DFT results

crystal & space group & system & theory & result \\
\hline
Al$_{3}$CrO$_{6}$ & R32, rhombohedral & - & r²SCAN+U & calculated density 4.32 g/cm³; decomposition energy (negative if stable) 9 meV atom⁻¹ \\
Mn$_{3}$RhH & Ama2, orthorhombic & - & r2SCAN meta-GGA & maximum magnetic moment on an individual atom 3.35 Bohr magnetons; spontaneous magnetization 0.00 T; unsigned degree of spin polarisation at E$_{F}$ 0.00 %; magnetic energy difference ΔE = E$_{other}$ − E$_{FM}$ (lowest-energy other order) -268 meV per magnetic atom \\
Cr$_{2}$WSe$_{5}$ & P-3, trigonal & - & r²SCAN+rVV10 & decomposition energy (negative if stable) 36 meV atom⁻¹; DOS at E$_{F}$ 0.13 per eV per atom \\
Co4Si7 & R-3m & (01-18) surface, no spin & r2SCAN meta-GGA & γ$_{surf}$ 1.76 J/m2 \\